product complex (PC) for the ligand exchange InH2F(g) + BH3(g) → InH3(g) + BH2F(g), singlet state; r2SCAN-D4//ωB97X-D3(BJ) (remark: not checked against measurements); enthalpy at 298 K relative to the separated reactants: -137.7 kJ/mol
product complex of the gas-phase abstraction TaH3Cp2 + Br → TaH2Cp2 + HBr, doublet state; PW6B95-D3(BJ)//ωB97X-D3(BJ) (remark: not checked against measurements; strong spin-orbit coupling is left out); enthalpy at 298 K relative to the separated reactants: -133.2 kJ/mol
reactant complex of the gas-phase silylation Cu(iPr-amd) + SiHCl3 → Cu(SiCl3) + HiPr-amd, singlet; HiPr-amd: N,N'-diisopropylacetamidine, iPr-amd: N,N'-diisopropylacetamidinate; PBE0-D3(BJ)//ωB97X-D3(BJ) (remark: not checked against measurements); enthalpy at 298 K relative to the separated reactants: -97.5 kJ/mol
ligand-transfer intermediate in the gas-phase reaction TaH(CH3)3Cl + BH3 → TaH2(CH3)3 + BH2Cl, on the singlet surface, new bonds made with the old ones still present; PBE0-D3(BJ)//ωB97X-D3(BJ) (remark: not checked against measurements); enthalpy at 298 K relative to the separated reactants: -99.5 kJ/mol
product complex of the gas-phase ligand exchange Ir(acac)(cod) + Al(CH3)2Cl → Ir(cod)Cl + Al(acac)(CH3)2, singlet; acac: acetylacetonate, cod: 1,5-cyclooctadiene; ωB97M-V//ωB97X-D3(BJ) (remark: not checked against measurements); enthalpy at 298 K relative to the separated reactants: -165.9 kJ/mol
reactant-side complex (gas-phase ligand exchange, SiBr4 + AlI3 → SiBr3I + AlBrI2), singlet state; r2SCAN-D4//ωB97X-D3(BJ) (remark: not checked against measurements); enthalpy at 298 K relative to the separated reactants: -18.5 kJ/mol
the reactant complex of the gas-phase abstraction Sc(Me-amd)3 + H → Sc(CH3NC(CH3)NCH2)(Me-amd)2 + H2, doublet; Me-amd: N,N'-dimethylacetamidinate; r2SCAN-D4//ωB97X-D3(BJ) (remark: not checked against measurements); enthalpy at 298 K relative to the separated reactants: -13.0 kJ/mol
the reactant complex of the gas-phase protolysis Ir(acac)(CO)2 + CH3CH(CH3)OH → Ir(CH3CH(CH3)O)(CO)2 + Hacac, singlet; Hacac: acetylacetone (enol), acac: acetylacetonate; ωB97M-V//ωB97X-D3(BJ) (remark: not checked against measurements); enthalpy at 298 K relative to the separated reactants: -25.2 kJ/mol
product complex (PC) for the ligand exchange NbCl5(g) + In(CH3)3(g) → Nb(CH3)Cl4(g) + In(CH3)2Cl(g), singlet state; r2SCAN-D4//ωB97X-D3(BJ) (remark: not checked against measurements); enthalpy at 298 K relative to the separated reactants: -106.2 kJ/mol
product complex of the gas-phase protolysis Ti(N(CH3)2)4 + CH3CH(CH3)OH → Ti(CH3CH(CH3)O)(N(CH3)2)3 + HN(CH3)2, singlet state; PW6B95-D3(BJ)//ωB97X-D3(BJ) (remark: not checked against measurements); enthalpy at 298 K relative to the separated reactants: -104.6 kJ/mol
product complex (PC) for the ligand exchange HfHF3(g) + SiH4(g) → HfH2F2(g) + SiH3F(g), singlet state; r2SCAN-D4//ωB97X-D3(BJ) (remark: not checked against measurements); enthalpy at 298 K relative to the separated reactants: 73.2 kJ/mol
ligand-transfer intermediate in the gas-phase reaction CoCl2 + Al(C2H5)3 → Co(C2H5)Cl + Al(C2H5)2Cl, quartet, with both the old and the new bonds; PBE0-D3(BJ)//ωB97X-D3(BJ) (remark: not checked against measurements); enthalpy at 298 K relative to the separated reactants: -144.4 kJ/mol